amorphous In-Ga-O with In:Ga = 2:1, metal with a share of the trapped electrons at an O vacancy holding one H (charge -1; with two electrons trapped on metals) by HSE06 ΔSCF on r2SCAN geometries (remark: not checked against measurements; a learned potential made the glass; most sites may ionize in a larger cell; some sites aren't minima in HSE06; some sites include a lasting rearrangement of the glass; most sites are probably less stable than at charge +1) => dispersion (1 s.d.) of gallium 2p core-level shifts among the 16 such sites occupied by gallium 0.17 eV, dispersion (1 s.d.) of indium 3d core-level shifts among the 26 such sites occupied by indium 0.22 eV
reduced-density amorphous InGaZnO4 (ρ = 4.75 g cm⁻³), metal with a share of the trapped electrons at interstitial H (charge -1; with two electrons trapped on metals) by r2SCAN ΔSCF (remark: not checked against measurements; a learned potential made the glass; some sites may ionize in a larger cell; some sites aren't minima in HSE06; most sites include a lasting rearrangement of the glass; most sites are probably less stable than at charge +1) => dispersion (1 s.d.) of gallium 2p core-level shifts among the 6 such sites occupied by gallium 0.23 eV